hydroxylated α-Al₂O₃(0001) with terminal and bridging OH densities of 5.1 and 5.1 nm⁻², band of the antisymmetric Al-O stretch of OH bonded to three Al (mixed with the skeletal bend at OH bonded to three Al; bend of OH bonded to Al; 7 modes per cell), 1.4 nm² cell by r2SCAN+rVV10 (remark: such values missed their lab check in r2SCAN+rVV10) => intensity-weighted harmonic frequency ΣI_iω_i/ΣI_i 630 1/cm, ν̃_harm with H replaced by ²H 625 1/cm
OH-terminated amorphous SiO₂ (4.1 OH nm⁻²), band of the Si-O stretch of OH bonded to Si (mixed with the bend of OH bonded to Si; the higher in wavenumber of 2 such; one mode per cell) at the reacting site before the step O-SiHCl2* + H2O → O-SiHCl(OH)* + HCl (earlier: SiHCl3 binds at O-H and loses Cl as HCl), 1.5 nm² cell by DFT-PBEsol (remark: such values missed their lab check in r2SCAN+rVV10; one small patch, and a learned potential made the glass) => harmonic frequency 992 1/cm
Si(100)-(2×1), with one H on each dimer atom, gain peak (mostly the bend of CH bonded to two C and Ru) in the infrared difference spectrum (after less before, reacting groups only, field normal to the surface, 20 cm-1 line width) of the step Si-H* + RuCp2 → Si-Ru(C5H5)* + CpH, 1.2 nm² cell by r2SCAN+rVV10 (remark: the product may have lower forms) => harmonic frequency 1006 1/cm
AlN(10-10), with one NH2 on each top Al and one H on each top N, band of the bend of NH bonded to three Al (the lower in wavenumber of 2 such; one mode per cell) at the reacting site before the step N-H* + MoO2Cl2 → N-MoO2Cl* + HCl, 0.9 nm² cell by rev-vdW-DF2 => harmonic frequency 942 1/cm
monoclinic HfO2 (P21/c), Si on Hf's site next to interstitial N, charge +2, C1 symmetry, local vibrational mode: the highest of 4 by PBEsol at r2SCAN's lattice (remark: its lab check passed, but had no case like this) => harmonic vibrational frequency 1295 1/cm
beta-Si3N4 (P63/m), C on Si's site next to Ge on Si's site, charge -2, C1 symmetry, local vibrational mode: the highest of 2 found about its light atoms, in a phonon gap by PBEsol at r2SCAN's lattice (remark: its lab check passed, but had no case like this; further local modes may be missing; may lie within the host's longitudinal optical band) => harmonic vibrational frequency 770 1/cm
A-lanthanum(III) oxide, nitrogen-germanium pair (N_O–Ge_La), charge +2, at a 4-fold site of O, C1 symmetry, local vibrational mode: the 2nd highest of 3 found about its light atoms by RPBE at r2SCAN's lattice (remark: its lab check passed, but had no case like this; further local modes may be missing) => harmonic vibrational frequency 645 1/cm
gaseous ClCO⁺, singlet, cation of: chloroformyl radical by ωB97X-D3(BJ) => harm. freq. (mode 1/4, ascending) 499 1/cm, harm. freq. (mode 2/4, ascending) 500 1/cm, harm. freq. (mode 3/4, ascending) 832 1/cm, harm. freq. (mode 4/4, ascending) 2374 1/cm
hydroxylated monoclinic ZrO2(-111), with 2.3 terminal OH, 2.3 bridging OH and 2.3 H2O per nm², band of the Zr-O stretch of OH bonded to Zr (3 modes per cell), 1.3 nm² cell by DFT-PBEsol (remark: such values missed their lab check in r2SCAN+rVV10; less sure, as it couples to atoms that were held) => intensity-weighted harmonic frequency ΣI_iω_i/ΣI_i 461 1/cm
cubic cadmium(II) telluride, hydrogen-arsenic pair (Hᵢ–As_Te), charge 0, C3v symmetry, local vibrational mode: the highest of 3, mainly a stretch of As-H by PBEsol at r2SCAN's lattice => harmonic frequency calculated in the 64-atom host supercell with one k-point 1949 1/cm
gaseous HO2⁻, singlet, anion of: hydroperoxyl radical by ωB97X-D3(BJ) => harm. freq. (mode 1/3, ascending) 864 1/cm, harm. freq. (mode 2/3, ascending) 1183 1/cm, harm. freq. (mode 3/3, ascending) 3822 1/cm
β-Ga2O3 (C2/m), Be on Ga's site next to interstitial H, charge 0, at a 4-fold site of Ga, Cs symmetry, local vibrational mode: the 3rd highest of 3 by HSE06 at r2SCAN's lattice (remark: its lab check passed, but had no case like this; may lie within the host's longitudinal optical band) => harmonic vibrational frequency 866 1/cm
gaseous SnS2, name: tin disulfide by ωB97X-D3(BJ) => harm. freq. (mode 1/4, ascending) 109 1/cm, harm. freq. (mode 2/4, ascending) 110 1/cm, harm. freq. (mode 3/4, ascending) 469 1/cm, harm. freq. (mode 4/4, ascending) 577 1/cm
hydroxylated bixbyite-phase In₂O₃(111) with 3.4 × 10¹⁴ bridging OH per cm², band of the skeletal bend at OH bonded to three In (mixed with the skeletal bend at In bonded to six O; one mode per cell) at the reacting site after the step O-H* + HfCl4 → O-HfCl3* + HCl, 1.8 nm² cell by rev-vdW-DF2 (remark: such values missed their lab check in r2SCAN+rVV10; noisy force constants; the product may have lower forms; less sure, as it couples to atoms that were held) => harmonic frequency 386 1/cm
OH-terminated amorphous InGaZnO₄ (6.9 OH nm⁻²), band of the O-H stretch of OH bonded to two Zn (the lower in wavenumber of 2 such; one mode per cell), 1.2 nm² cell by DFT-PBEsol (remark: such values missed their lab check in r2SCAN+rVV10; one small patch, and a learned potential made the glass) => harmonic frequency 3641 1/cm
wurtzite ZnO (P63mc), interstitial O, charge 0, C1 but nearly Cs symmetry, local vibrational mode: the 3rd highest of 4, an asymmetric Zn-O-Zn stretch by DFT-r2SCAN (remark: its lab check passed, but had no case like this; may lie within the host's longitudinal optical band) => harmonic vibrational frequency 597 1/cm
gaseous SiOCl2⁺, doublet, cation of: dichlorooxosilicon by ωB97X-D3(BJ) => harm. freq. (mode 1/6, ascending) 185 1/cm, harm. freq. (mode 2/6, ascending) 200 1/cm, harm. freq. (mode 3/6, ascending) 264 1/cm, harm. freq. (mode 4/6, ascending) 536 1/cm, harm. freq. (mode 5/6, ascending) 801 1/cm, harm. freq. (mode 6/6, ascending) 1006 1/cm
4H-carborundum, vacancy-silicon pair (Va_C–Si_C), 4H polytype, charge 0, C1 symmetry, local vibrational mode: the highest of 2, in a phonon gap by RPBE at r2SCAN's lattice (remark: its lab check passed, but had no case like this) => harmonic vibrational frequency 645 1/cm
cuprite dicopper oxide, hydrogen-vacancy pair (Hᵢ–Va_O), charge +1, D2d but nearly Td symmetry, local vibrational mode: the 2nd highest of 2 by PBEsol at r2SCAN's lattice (remark: the H fills the vacancy) => harmonic frequency calculated in the 72-atom host supercell with one k-point 1226 1/cm
gaseous PH2Br⁺, doublet, cation of: bromophosphine by ωB97X-D3(BJ) => harm. freq. (mode 1/6, ascending) 522 1/cm, harm. freq. (mode 2/6, ascending) 688 1/cm, harm. freq. (mode 3/6, ascending) 716 1/cm, harm. freq. (mode 4/6, ascending) 1055 1/cm, harm. freq. (mode 5/6, ascending) 2488 1/cm, harm. freq. (mode 6/6, ascending) 2537 1/cm